Ti3WC4 in I4/mmm was studied in r²SCAN, where its 450 nm reflectance equals 43 %, its 550 nm reflectance equals 38 %, its 633 nm reflectance equals 36 % and its 650 nm reflectance equals 36 %.

Within r²SCAN+rVV10, Ba2GaAsN in P21/m is found to have a 450 nm reflectance of 29 %, a 550 nm reflectance of 27 %, a 633 nm reflectance of 26 % and a 650 nm reflectance of 26 %.

MnAuAl2 in P4/mmm was studied in r²SCAN, where its 450 nm reflectance equals 59 %, its 550 nm reflectance equals 59 %, its 633 nm reflectance equals 62 % and its 650 nm reflectance equals 62 %.

Within r²SCAN, CaMg5Sn2 in Immm is found to have a 450 nm reflectance of 64 %, a 550 nm reflectance of 61 %, a 633 nm reflectance of 59 % and a 650 nm reflectance of 60 %.

NiAu2Zn5 in I4/mmm was studied in r²SCAN, where its 450 nm reflectance equals 59 %, its 550 nm reflectance equals 55 %, its 633 nm reflectance equals 56 % and its 650 nm reflectance equals 59 %.

Within r²SCAN, MoCr3N in Pm-3m is found to have a 450 nm reflectance of 56 %, a 550 nm reflectance of 58 %, a 633 nm reflectance of 62 % and a 650 nm reflectance of 62 %.

Within r²SCAN, Sr3Ca in Pm-3m is found to have a 450 nm reflectance of 58 %, a 550 nm reflectance of 75 %, a 633 nm reflectance of 75 % and a 650 nm reflectance of 75 %.

HfTaGa in Ima2 was studied in r²SCAN, where its 450 nm reflectance equals 51 %, its 550 nm reflectance equals 48 %, its 633 nm reflectance equals 51 % and its 650 nm reflectance equals 51 %.

Sc4PSe3 in Cmmm was studied in r²SCAN, where its 450 nm reflectance equals 21 %, its 550 nm reflectance equals 18 %, its 633 nm reflectance equals 28 % and its 650 nm reflectance equals 32 %.

Within r²SCAN, Ga4Al2Sn in P-1 is found to have a 450 nm reflectance of 89 %, a 550 nm reflectance of 88 %, a 633 nm reflectance of 88 % and a 650 nm reflectance of 88 %.

Fe3Pt in R-3m was studied in r²SCAN, where its 450 nm reflectance equals 52 %, its 550 nm reflectance equals 57 %, its 633 nm reflectance equals 58 % and its 650 nm reflectance equals 58 %.

Within r²SCAN, RbNa2Si17 in Fd-3m is found to have a 450 nm reflectance of 37 %, a 550 nm reflectance of 30 %, a 633 nm reflectance of 23 % and a 650 nm reflectance of 22 %.

Within r²SCAN, Li4Au5 in I4/mmm is found to have a 450 nm reflectance of 56 %, a 550 nm reflectance of 67 %, a 633 nm reflectance of 70 % and a 650 nm reflectance of 71 %.

Within r²SCAN, Ti2NbMn in P4/mmm is found to have a 450 nm reflectance of 60 %, a 550 nm reflectance of 56 %, a 633 nm reflectance of 57 % and a 650 nm reflectance of 57 %.

Within r²SCAN, Y2B5 in P2_1/c is found to have a 450 nm reflectance of 40 %, a 550 nm reflectance of 42 %, a 633 nm reflectance of 44 % and a 650 nm reflectance of 44 %.

Within r²SCAN, TiIr2Zn in Fm-3m is found to have a 450 nm reflectance of 45 %, a 550 nm reflectance of 55 %, a 633 nm reflectance of 59 % and a 650 nm reflectance of 59 %.

Sr2Pb3 in P4/mbm was studied in r²SCAN, where its 450 nm reflectance equals 45 %, its 550 nm reflectance equals 55 %, its 633 nm reflectance equals 55 % and its 650 nm reflectance equals 55 %.

Within r²SCAN, Sr3Ag9Zn2 in Immm is found to have a 450 nm reflectance of 73 %, a 550 nm reflectance of 74 %, a 633 nm reflectance of 75 % and a 650 nm reflectance of 75 %.

Within r²SCAN, Pd5PtAg4 in P4/mmm is found to have a 450 nm reflectance of 53 %, a 550 nm reflectance of 60 %, a 633 nm reflectance of 64 % and a 650 nm reflectance of 65 %.

Within r²SCAN, La2Pt4Zn5 in Fmmm is found to have a 450 nm reflectance of 49 %, a 550 nm reflectance of 48 %, a 633 nm reflectance of 56 % and a 650 nm reflectance of 57 %.

Within r²SCAN+rVV10, MgBi2 in Cmcm is found to have a 450 nm reflectance of 61 %, a 550 nm reflectance of 68 %, a 633 nm reflectance of 71 % and a 650 nm reflectance of 71 %.

Within r²SCAN, Sr2Au4Ge3As in P-4m2 is found to have a 450 nm reflectance of 44 %, a 550 nm reflectance of 47 %, a 633 nm reflectance of 55 % and a 650 nm reflectance of 55 %.

Cu7Ag in Pmmm was studied in r²SCAN, where its 450 nm reflectance equals 57 %, its 550 nm reflectance equals 66 %, its 633 nm reflectance equals 73 % and its 650 nm reflectance equals 75 %.

SrCaRu2Si2 in P4mm was studied in r²SCAN, where its 450 nm reflectance equals 37 %, its 550 nm reflectance equals 42 %, its 633 nm reflectance equals 36 % and its 650 nm reflectance equals 37 %.